We ran MACE-MPA-0 (machine-learned potential) on GeSb₂Se₂Te₂ in Cm (remark: doubtful: it includes the strain energy of another functional's geometry) and found that its enthalpy of formation is -0.2 eV atom⁻¹.
When Ba₂SrTi₃O₉ in P3̄m1 is calculated with DFT (PBEsol) (remark: doubtful: it includes the strain energy of another functional's geometry), the enthalpy of formation is -3.2 eV atom⁻¹.
When TaNbO₅ in Pmc2₁ is calculated with revPBE (remark: doubtful: it includes the strain energy of another functional's geometry), the enthalpy of formation is -2.6 eV atom⁻¹.
We ran RPBE on MgZnSe₂ in R3m (remark: doubtful: it includes the strain energy of another functional's geometry) and found that its enthalpy of formation is -0.9 eV atom⁻¹.
When In₃P₂As in Imm2 is calculated with PET-MAD-S 1.6+D3(BJ) (machine-learned potential), the enthalpy of formation is -0.4 eV atom⁻¹.
When GeSi2C2Sn in P3m1 is calculated with PET-OMat-S (machine-learned potential), the enthalpy of formation is 0.4 eV atom⁻¹.
We ran AM05 on WGeSi in I4mm (remark: doubtful: it includes the strain energy of another functional's geometry) and found that its enthalpy of formation is -0.2 eV atom⁻¹.
When Zn₃S₂Se in Imm2 is calculated with PBE+D4 (remark: doubtful: it includes the strain energy of another functional's geometry), the enthalpy of formation is -0.9 eV atom⁻¹.
When InGaSSe in R3m is calculated with PET-OMat-S+D3(BJ) (machine-learned potential), the enthalpy of formation is -0.5 eV atom⁻¹.
When LiLaBi₂ in P4/nmm is calculated with PBEsol+D3(BJ) (remark: doubtful: it includes the strain energy of another functional's geometry), the enthalpy of formation is -0.8 eV atom⁻¹.
We ran PBE+D3(BJ) on HfZrS₃Se in Pm and found that its enthalpy of formation is -1.6 eV atom⁻¹.
We ran PW91 on L12 ZrIr3 in Pm-3m (remark: doubtful: it includes the strain energy of another functional's geometry) and found that its enthalpy of formation is -0.7 eV atom⁻¹.
When Si₇C in R3 is calculated with DFT (PBEsol) (remark: doubtful: it includes the strain energy of another functional's geometry), the enthalpy of formation is 0.2 eV atom⁻¹.
When a 2D form of Zr₂S₂SeTe in Pm (1 ML) is calculated with MACE-MPA-0 (machine-learned potential) (remark: doubtful: it includes the strain energy of another functional's geometry), the enthalpy of formation is -1.3 eV atom⁻¹.
When In4Ga2Al2Sb3As5 in Cm is calculated with vdW-DF-C09, the enthalpy of formation is -0.2 eV atom⁻¹.
We ran DFT (PBE) on Sn₄S₅Se₂Te in Cm and found that its enthalpy of formation is -0.3 eV atom⁻¹.
We ran rev-vdW-DF2 on a 2D form of GeBiSbTe₄ in Cm (1 ML) and found that its enthalpy of formation is -0.1 eV atom⁻¹.
We ran DFT (r2SCAN) on NaBiS2 in R-3m (remark: doubtful: it includes the strain energy of another functional's geometry) and found that its enthalpy of formation is -0.9 eV atom⁻¹.
We ran DFT (PBE) on ZrO2 in P42/nmc (remark: doubtful: it includes the strain energy of another functional's geometry) and found that its enthalpy of formation is -3.4 eV atom⁻¹. As measured, ZrO2 (monoclinic, P21/c) has a formation enthalpy of -3.791 eV/atom (298 K).
We ran r²SCAN+D3(BJ) on HfZrSn₄S₈Se₄ in Cm and found that its enthalpy of formation is -0.9 eV atom⁻¹.
When a 2D form of Hf₃SeS₅ in P31m (1 ML) is calculated with DFT-LDA (remark: doubtful: it includes the strain energy of another functional's geometry), the enthalpy of formation is -1.6 eV atom⁻¹.
We ran DFT (PBEsol) on Sr4ZrSn3O12 in P4/m (remark: doubtful: it includes the strain energy of another functional's geometry) and found that its enthalpy of formation is -2.6 eV atom⁻¹.
When WGe₂ in I4/mmm is calculated with r²SCAN+rVV10 (remark: doubtful: it includes the strain energy of another functional's geometry), the enthalpy of formation is 0.1 eV atom⁻¹.
We ran PET-OMat-S (machine-learned potential) on Li₆Sb₂Se₃S₃ in P1 and found that its enthalpy of formation is -0.9 eV atom⁻¹.
We ran PBE+D3(BJ) on a sheet of As4P3Br3 in Cm (1 layer) and found that its enthalpy of formation is 0.0 eV atom⁻¹.
We ran DFT-LDA on a 2D form of Sb₂S₃ in Pnma (1 ML) and found that its enthalpy of formation is -0.2 eV atom⁻¹.
When SrPbNb2O6 in Fm-3m is calculated with DFT (PBEsol), the enthalpy of formation is -2.5 eV atom⁻¹.
We ran DFT (PBE) on ZrVB₄ in Immm (remark: doubtful: it includes the strain energy of another functional's geometry) and found that its enthalpy of formation is -0.8 eV atom⁻¹.
When Hf₂SSe₃ in Pm is calculated with DFT-LDA (remark: doubtful: it includes the strain energy of another functional's geometry), the enthalpy of formation is -1.4 eV atom⁻¹.
We ran DFT (r2SCAN) on MgTiSnO5 in Cmc21 (remark: doubtful: it includes the strain energy of another functional's geometry) and found that its enthalpy of formation is -2.7 eV atom⁻¹.
When Na₈SnGeO₆ in P1 is calculated with DFT (PBE) (remark: doubtful: it includes the strain energy of another functional's geometry), the enthalpy of formation is -1.4 eV atom⁻¹.
When PbSnSe₂ in P4/nmm is calculated with PET-OMat-S (machine-learned potential), the enthalpy of formation is -0.5 eV atom⁻¹.